{"formula": "a-SiO2 with an OH site density of 4.1 sites/nm²", "case": "H2 adsorbed on a full inhibitor layer of octylphosphonic acid (bound by OctPO3H2 + OH* → PC8H18O3* + H2O; 4.1 per nm²), simulation cell cross-section 1.45 nm²", "xc": "r2SCAN+rVV10", "remark": "one patch of a glass that a learned potential made; the reference surface relaxed to a lower form; the slab has a lower form", "change in the cell's dipole moment on adsorption (positive if its positive end points outward) [e Å]": 0.00, "zero-point correction to the adsorption energy [eV]": 0.07, "harmonic entropy of adsorption (250 °C, 1 bar) [J/(mol K)]": -84}